First-principles data

face-centered cubic Rn
functional: r2SCAN+D3(BJ)
absorption edge at α = 10 μm⁻¹: 6.313 eV
reflectivity R(λ = 589 nm): 5.913 %
n(589 nm): 1.643
extinction coefficient κ (λ = 589 nm): 0.000
n(193 nm): 2.048
extinction coefficient κ (λ = 193 nm): 0.167

Zr2SSe3 (#6)
functional: r2SCAN+rVV10
theoretical direct band gap: 0.938 eV

GaIn2RbI4 (#10)
functional: DFT-r2SCAN
remark: doubtful
mh* (harmonic average over directions): 0.338 m_e

CaCd3O4 (#65), using the Sr3CaO4 cell parameters
functional: DFT-r2SCAN
theoretical direct band gap: 0.216 eV